formula & case & theory & remark & result \\
\hline
gaseous AlMe(tBu) & name: (tert-butyl)(methyl)aluminium & binary-encounter-Bethe (BEB) theory on G0W0 levels//ωB97X-D3(BJ) & this method missed its lab check & peak total electron-impact ionization cross section 19.2 Å² \\
amorphous In-Ga-Zn oxide (In:Ga:Zn = 4:1:1) & O atom (bonded to 2 In and 1 Ga; 3.10 Å from the defect) at an O vacancy (charge 0; the missing O was bonded to 3 In and 1 Zn; nearest metals In at 1.9 Å, In at 2.2 Å, Zn at 2.5 Å, In at 2.6 Å and Ga at 3.2 Å) & LAK on r2SCAN geometries & such values missed their lab check; a learned potential made the glass & quadrupole coupling C_Q of ¹⁷O 3.54 MHz \\